MoSSe (P6̄m2), neutral molybdenum-on-selenium antisite defect (Mo_Se), 24 atoms/cell; r2SCAN+rVV10 (remark: doubtful: the moment doesn't fit the electron count, so bands are partly filled on this k-mesh); net μ_spin per cell 1.873 μB; maximum atom-resolved spin moment 1.886 μB
TiSnS₄ (P3m1), bismuth-for-tin substitution (Bi_Sn), 1 out of 4; PBE+D3(BJ) (remark: doubtful: the moment doesn't fit the electron count, so bands are partly filled on this k-mesh); net μ_spin per cell 0.556 μB; maximum atom-resolved spin moment 0.065 μB
In₄N₃P (P4̄3m), neutral phosphorus self-interstitial (Pᵢ), 32 atoms/cell; LDA (remark: doubtful); net μ_spin per cell 0.000 μB; maximum atom-resolved spin moment 0.000 μB
Ga4SbAs3 (P3m1), neutral Ga vacancy (site 4 of 4), 32-atom cell; LDA (remark: doubtful); net μ_spin per cell 0.197 μB; maximum atom-resolved spin moment 0.048 μB
WCrS₂Se₂ (P3m1), nitrogen-for-sulfur substitution (N_S) (next to 3 Cr), 1 out of 8; rev-vdW-DF2 (remark: doubtful); net μ_spin per cell 0.124 μB; maximum atom-resolved spin moment 0.133 μB
HCu₂PO₅ (Pnnm), nitrogen-for-oxygen substitution (N_O) (site 2 of 4), 1 out of 20; r²SCAN (remark: doubtful: the moment doesn't fit the electron count, so bands are partly filled on this k-mesh); net μ_spin per cell 7.866 μB; maximum atom-resolved spin moment 0.722 μB
PbMnI₄ (R3̄m), bromine-for-iodine substitution (Br_I) (next to 3 Mn), 1 out of 16; optB86b-vdW+U; net μ_spin per cell 20 μB; maximum atom-resolved spin moment 4.622 μB
H₄AsF (P6₃mc), selenium-for-fluorine substitution (Se_F), 1 out of 6; GGA-PBE; net μ_spin per cell 1 μB
beta-K2CO3 (C2/c), neutral Cu interstitial, 36-atom cell; r²SCAN; net μ_spin per cell 1 μB
caesium lead iodide (CsPbI₃) (I4/mcm), sulfur-for-iodine substitution (S_I) (4-fold site), dopant: S, 16.7%; GGA-PBE (remark: doubtful); net μ_spin per cell 0.184 μB; maximum atom-resolved spin moment 0.056 μB
low cristobalite (silicon dioxide), antimony-for-silicon substitution (Sb_Si), 1 out of 8; PBE+D3; net μ_spin per cell 1 μB; maximum atom-resolved spin moment 0.490 μB
orthorhombic barium silicide, neutral missing silicon atom (V_Si) (site 3 of 3), 24 atoms/cell; GGA-PBE; net μ_spin per cell 2 μB; maximum atom-resolved spin moment 0.101 μB
ordered Hf₀.₅Zr₀.₅S₂ (P3̄m1), niobium-for-zirconium substitution (Nb_Zr), 1 out of 9; r2SCAN+rVV10 (remark: doubtful); net μ_spin per cell 1 μB
ordered ZrS₀.₅Se₁.₅ (P3m1), bromine-for-selenium substitution (Br_Se) (site 2 of 3), 1 out of 12; LDA (remark: doubtful); net μ_spin per cell 0.001 μB; maximum atom-resolved spin moment 0.000 μB
Li₂TaNbO₆ (R3), neutral missing niobium atom (V_Nb), 40 atoms/cell; GGA-PBE (remark: doubtful); net μ_spin per cell 5 μB
scandium orthoaluminate (ScAlO₃) (R3c), neutral missing scandium atom (V_Sc), 40 atoms/cell; GGA-PBE; net μ_spin per cell 3 μB; maximum atom-resolved spin moment 0.399 μB
Na₂Sr₂CS (P6̄), neutral carbon self-interstitial (Cᵢ), 36 atoms/cell; GGA-PBE (remark: doubtful); net μ_spin per cell 0.445 μB; maximum atom-resolved spin moment 0.031 μB
ordered Ge₀.₇₅Si₀.₂₅O₂ (C2), bismuth-for-germanium substitution (Bi_Ge) (site 2 of 2), dopant: Bi, 8.33%; r²SCAN; net μ_spin per cell 1 μB; maximum atom-resolved spin moment 0.244 μB
CuGaPCl (I2₁2₁2₁), silicon-for-gallium substitution (Si_Ga), dopant: Si, 12.5%; GGA-PBE (remark: doubtful); net μ_spin per cell 0.089 μB; maximum atom-resolved spin moment 0.008 μB
ordered BaI₀.₂₅Cl₁.₇₅ (Pm), neutral missing chlorine atom (V_Cl) (site 6 of 7), 24 atoms/cell; LDA; net μ_spin per cell 0.989 μB; maximum atom-resolved spin moment 0.040 μB
PbClI (Pnma), Te substituting for Cl, 1 in 8; r²SCAN; net μ_spin per cell 1 μB; maximum atom-resolved spin moment 0.374 μB
CdHgSSe (P3m1), arsenic-for-selenium substitution (As_Se), 1 out of 9; GGA-PBE (remark: doubtful); net μ_spin per cell 0.001 μB; maximum atom-resolved spin moment 0.000 μB
rhombohedral perovskite potassium niobium oxide, tungsten-for-niobium substitution (W_Nb), dopant: W, 25%; r²SCAN (remark: doubtful: the moment doesn't fit the electron count, so bands are partly filled on this k-mesh); net μ_spin per cell 0.625 μB; maximum atom-resolved spin moment 0.219 μB
C (Ia-3), Al substituting for C, 1 in 32; r²SCAN; net μ_spin per cell 1 μB; maximum atom-resolved spin moment 0.331 μB
Li₂GeTeO₆ (R3), neutral missing tellurium atom (V_Te), 40 atoms/cell; GGA-PBEsol; net μ_spin per cell 6 μB; maximum atom-resolved spin moment 0.758 μB
CdZnS2 (P3m1), neutral Cd vacancy (site 4 of 4), 48-atom cell; SCAN (remark: doubtful: the moment doesn't fit the electron count, so bands are partly filled on this k-mesh); net μ_spin per cell 1.471 μB; maximum atom-resolved spin moment 0.252 μB
InGaAl₂Se₆ (P1), titanium-for-aluminum substitution (Ti_Al) (site 1 of 2), dopant: Ti, 25%; mBJ; net μ_spin per cell 1 μB; maximum atom-resolved spin moment 0.811 μB
Sn4S7Se (R3m), P substituting for S (site 2 of 3), 1 in 14; LDA (remark: doubtful); net μ_spin per cell 0.995 μB; maximum atom-resolved spin moment 0.185 μB
Ga₅AlP₆ (P3m1), tin-for-gallium substitution (Sn_Ga) (site 1 of 5), dopant: Sn, 20%; PW91 (remark: doubtful); net μ_spin per cell 0.312 μB; maximum atom-resolved spin moment 0.047 μB
Sc2InGaO6 (P-3m1), neutral Cu interstitial, 30-atom cell; GGA-PBEsol (remark: doubtful); net μ_spin per cell 0.103 μB; maximum atom-resolved spin moment 0.027 μB
Sc₅InN₆ (P3̄m1), neutral missing scandium atom (V_Sc) (site 3 of 3), 48 atoms/cell; GGA-PBEsol (remark: doubtful: the moment doesn't fit the electron count, so bands are partly filled on this k-mesh); net μ_spin per cell 0.876 μB; maximum atom-resolved spin moment 0.082 μB
ScInGa₂O₆ (P3̄m1), neutral missing gallium atom (V_Ga), 30 atoms/cell; GGA-PBEsol; net μ_spin per cell 3 μB; maximum atom-resolved spin moment 0.448 μB